Calculations on CrB-type ThIr with r²SCAN yield a Th 6d orbital occupancy per atom of 2.7, a centroid of the occupied Th 6d PDOS (E_F = 0) of -2.93 eV, a Th 5f orbital occupancy per atom of 0.6, a centroid of the occupied Th 5f PDOS (E_F = 0) of -2.20 eV, an Ir 5d orbital occupancy per atom of 7.9 and a centroid of the occupied Ir 5d PDOS (E_F = 0) of -2.85 eV.